First-principles data

r2SCAN meta-GGA predicts that NaSrRhF6 (space group P312) (+2.4% biaxial strain in the (0001) plane) has an E_strain of 2.905 meV/atom and a direction-averaged in-plane stress σip (positive for tension) of 1.416 GPa.
MACE-MPA-0 (machine-learned potential) predicts that MgSiO3 (space group P21/c, #14) ((100) biaxial strain, ε = +1%) has an E_strain of 0.873 meV/atom and a direction-averaged in-plane stress σip (positive for tension) of 1.215 GPa.
DFT-LDA predicts that face-centered cubic Ar (+1.6% (111) biaxial strain, out-of-plane dimension fixed) has an E_strain of 0.772 meV/atom and a direction-averaged in-plane stress σip (positive for tension) of 0.243 GPa.
r2SCAN meta-GGA predicts that Lu3CuO6 (space group P-1, #2) (-1.5% [010] uniaxial strain) has an E_strain of 2.945 meV/atom and a uniaxial stress (tension positive) of -4.744 GPa.
r2SCAN meta-GGA gives K2Cd2STeSe (space group Cm) (+1.5% biaxial strain in the (001) plane) an E_strain of 1.215 meV/atom and a direction-averaged in-plane stress σip (positive for tension) of 0.491 GPa.
DFT (PBEsol) predicts that Ga6Al2P5Sb3 (space group R3m, #160) ((11-20) biaxial strain, ε = -1.6%) has an E_strain of 5.340 meV/atom and a direction-averaged in-plane stress σip (positive for tension) of -2.234 GPa.
PET-OMat-S (machine-learned potential) predicts that Li2PbSnS2Se2 (space group P2, #3) (+1.5% (001) biaxial strain, out-of-plane dimension fixed) (remark: doubtful) has an E_strain of 2.830 meV/atom and a direction-averaged in-plane stress σip (positive for tension) of 0.783 GPa.
PET-MAD-S 1.6 (machine-learned potential) gives Mo2ZnO4 (space group Fd-3m) (+1.5% uniaxial strain along [110], other dimensions held) an E_strain of 1.904 meV/atom and a uniaxial stress (tension positive) of 3.579 GPa.
SevenNet-l3i5 (machine-learned potential) gives tetragonal WO3 (space group P4/ncc) (+3.6% uniaxial strain along [100]) an E_strain of 9.058 meV/atom and a uniaxial stress (tension positive) of 6.230 GPa.
DFT (PBEsol) predicts that stannite-type Cu2ZnGeSe4 (+3% [110] uniaxial strain) has an E_strain of 4.364 meV/atom and a uniaxial stress (tension positive) of 2.189 GPa.
SevenNet-l3i5 (machine-learned potential) gives LaPtSbO6 (space group P312, #149) ((10-10) biaxial strain, ε = -0.8%) an E_strain of 0.937 meV/atom and a direction-averaged in-plane stress σip (positive for tension) of -1.303 GPa.
r2SCAN meta-GGA gives Ge6Se5Te (space group C2/m, #12) (+1.5% [100] uniaxial strain) an E_strain of 1.000 meV/atom and a uniaxial stress (tension positive) of 0.972 GPa.